Simulation summary

At the DFT (r2SCAN) level, Ca2Pd3Sn (#166) shows an average partial charge on calcium by Bader partitioning of 1.37 e, an average partial charge on palladium by Bader partitioning of -0.87 e and an average partial charge on tin by Bader partitioning of -0.12 e.
According to DFT (r2SCAN), AlTi4N3 (#194) has an average partial charge on aluminum by Bader partitioning of -0.82 e, an average partial charge on titanium by Bader partitioning of 1.59 e and an average partial charge on nitrogen by Bader partitioning of -1.84 e.
According to DFT (r2SCAN), TiRu4Si3 (#47) has an average partial charge on titanium by Bader partitioning of 1.46 e, an average partial charge on ruthenium by Bader partitioning of -0.85 e and an average partial charge on silicon by Bader partitioning of 0.64 e.
At the DFT (r2SCAN) level, Zr2TaMo (P4mm) shows an average partial charge on zirconium by Bader partitioning of 0.57 e, an average partial charge on tantalum by Bader partitioning of -0.16 e and an average partial charge on molybdenum by Bader partitioning of -0.99 e.
At the DFT (r2SCAN) level, Ta6O13 (#12) shows an average partial charge on tantalum by Bader partitioning of 2.73 e and an average partial charge on oxygen by Bader partitioning of -1.26 e.
At the DFT (r2SCAN) level, Y2MnCu3Ga4 (#115) shows an average partial charge on yttrium by Bader partitioning of 1.72 e, an average partial charge on manganese by Bader partitioning of 0.31 e, an average partial charge on copper by Bader partitioning of -0.67 e and an average partial charge on gallium by Bader partitioning of -0.44 e.
According to DFT (r2SCAN), SrCu2GaAl2 (Cmcm) has an average partial charge on strontium by Bader partitioning of 1.30 e, an average partial charge on copper by Bader partitioning of -1.16 e, an average partial charge on gallium by Bader partitioning of -0.73 e and an average partial charge on aluminum by Bader partitioning of 0.88 e.
At the r²SCAN+rVV10 level, uzonite (tetraarsenic pentasulfide) shows an average partial charge on arsenic by Bader partitioning of 0.74 e and an average partial charge on sulfur by Bader partitioning of -0.59 e.
At the DFT (r2SCAN) level, Ni2CuZn (#8) shows an average partial charge on nickel by Bader partitioning of -0.12 e, an average partial charge on copper by Bader partitioning of -0.01 e and an average partial charge on zinc by Bader partitioning of 0.26 e.
According to DFT (r2SCAN), La6CoIr2 (P21/c) has an average partial charge on lanthanum by Bader partitioning of 0.95 e, an average partial charge on cobalt by Bader partitioning of -1.49 e and an average partial charge on iridium by Bader partitioning of -2.12 e.
According to r²SCAN+U+rVV10, Ni2(TeO3)Cl2 (#11) has an average partial charge on nickel by Bader partitioning of 1.30 e, an average partial charge on tellurium by Bader partitioning of 2.38 e, an average partial charge on chlorine by Bader partitioning of -0.65 e and an average partial charge on oxygen by Bader partitioning of -1.23 e.
At the DFT (r2SCAN) level, Ni4PdPt5 (#47) shows an average partial charge on nickel by Bader partitioning of 0.45 e, an average partial charge on palladium by Bader partitioning of 0.08 e and an average partial charge on platinum by Bader partitioning of -0.38 e.
At the DFT (r2SCAN) level, Sr2Pd4GaSi3 (#115) shows an average partial charge on strontium by Bader partitioning of 1.40 e, an average partial charge on palladium by Bader partitioning of -0.91 e, an average partial charge on gallium by Bader partitioning of 0.30 e and an average partial charge on silicon by Bader partitioning of 0.18 e.
At the r²SCAN+rVV10 level, K2Pd2NpSe4 (C2/m) shows an average partial charge on potassium by Bader partitioning of 0.80 e, an average partial charge on palladium by Bader partitioning of 0.01 e, an average partial charge on neptunium by Bader partitioning of 1.83 e and an average partial charge on selenium by Bader partitioning of -0.86 e.
According to r²SCAN+rVV10, SrCaAg2Sb2 (P-3m1) has an average partial charge on strontium by Bader partitioning of 1.43 e, an average partial charge on calcium by Bader partitioning of 1.44 e, an average partial charge on silver by Bader partitioning of -0.39 e and an average partial charge on antimony by Bader partitioning of -1.04 e.
At the DFT (r2SCAN) level, YMg2Zn4 (#71) shows an average partial charge on yttrium by Bader partitioning of 1.60 e, an average partial charge on magnesium by Bader partitioning of 1.46 e and an average partial charge on zinc by Bader partitioning of -1.13 e.
At the DFT (r2SCAN) level, CeFe4Al8 (#139) shows an average partial charge on cerium by Bader partitioning of 1.24 e, an average partial charge on iron by Bader partitioning of -1.62 e and an average partial charge on aluminum by Bader partitioning of 0.65 e.
According to DFT (r2SCAN), ScNi3Cu2 (#191) has an average partial charge on scandium by Bader partitioning of 1.68 e, an average partial charge on nickel by Bader partitioning of -0.35 e and an average partial charge on copper by Bader partitioning of -0.32 e.
At the DFT (r2SCAN) level, TiCu3Zn9 (#12) shows an average partial charge on titanium by Bader partitioning of 1.32 e, an average partial charge on copper by Bader partitioning of -0.31 e and an average partial charge on zinc by Bader partitioning of -0.04 e.
At the DFT (r2SCAN) level, CdPH (#40) shows an average partial charge on cadmium by Bader partitioning of 0.69 e, an average partial charge on phosphorus by Bader partitioning of -0.17 e and an average partial charge on hydrogen by Bader partitioning of -0.51 e.
At the r²SCAN+rVV10 level, C12H12Fe2O8S2 (#2) shows an average partial charge on iron by Bader partitioning of 0.79 e, an average partial charge on hydrogen by Bader partitioning of 0.05 e, an average partial charge on carbon by Bader partitioning of 0.65 e, an average partial charge on oxygen by Bader partitioning of -1.18 e and an average partial charge on sulfur by Bader partitioning of -0.28 e.
At the DFT (r2SCAN) level, SrPd4O8 (#166) shows an average partial charge on strontium by Bader partitioning of 1.69 e, an average partial charge on palladium by Bader partitioning of 1.36 e and an average partial charge on oxygen by Bader partitioning of -0.89 e.
At the DFT (r2SCAN) level, Sr2Pd4InSi3 (#115) shows an average partial charge on strontium by Bader partitioning of 1.40 e, an average partial charge on palladium by Bader partitioning of -0.89 e, an average partial charge on indium by Bader partitioning of 0.39 e and an average partial charge on silicon by Bader partitioning of 0.12 e.
According to r²SCAN+rVV10, NH4TlBr3 (P1) has an average partial charge on thallium by Bader partitioning of 0.90 e, an average partial charge on nitrogen by Bader partitioning of -1.15 e, an average partial charge on hydrogen by Bader partitioning of 0.48 e and an average partial charge on bromine by Bader partitioning of -0.56 e.
At the r²SCAN+rVV10 level, Ba3GeSe4 (#31) shows an average partial charge on barium by Bader partitioning of 1.44 e, an average partial charge on germanium by Bader partitioning of 0.67 e and an average partial charge on selenium by Bader partitioning of -1.25 e.
According to DFT (r2SCAN), monocalcium silicate (#15) has an average partial charge on calcium by Bader partitioning of 1.63 e, an average partial charge on silicon by Bader partitioning of 3.31 e and an average partial charge on oxygen by Bader partitioning of -1.65 e.
At the DFT (r2SCAN) level, Cu2PdSi (#63) shows an average partial charge on copper by Bader partitioning of 0.06 e, an average partial charge on palladium by Bader partitioning of -0.46 e and an average partial charge on silicon by Bader partitioning of 0.33 e.
According to DFT (r2SCAN), HfPd5 (#65) has an average partial charge on hafnium by Bader partitioning of 1.88 e and an average partial charge on palladium by Bader partitioning of -0.38 e.
At the r²SCAN+rVV10 level, CsCoNpS3 (#63) shows an average partial charge on cesium by Bader partitioning of 0.81 e, an average partial charge on cobalt by Bader partitioning of 0.66 e, an average partial charge on neptunium by Bader partitioning of 1.94 e and an average partial charge on sulfur by Bader partitioning of -1.14 e.
According to DFT (r2SCAN), Mg2RuH6 (Fm-3m) has an average partial charge on magnesium by Bader partitioning of 1.71 e, an average partial charge on ruthenium by Bader partitioning of -0.41 e and an average partial charge on hydrogen by Bader partitioning of -0.50 e.
At the DFT (r2SCAN) level, Ba2MgAl3Sn4 (#115) shows an average partial charge on barium by Bader partitioning of 1.26 e, an average partial charge on magnesium by Bader partitioning of 1.41 e, an average partial charge on aluminum by Bader partitioning of 0.72 e and an average partial charge on tin by Bader partitioning of -1.52 e.
At the r²SCAN+rVV10 level, Na2NpTe3 (C2/m) shows an average partial charge on sodium by Bader partitioning of 0.85 e, an average partial charge on neptunium by Bader partitioning of 1.73 e and an average partial charge on tellurium by Bader partitioning of -1.15 e.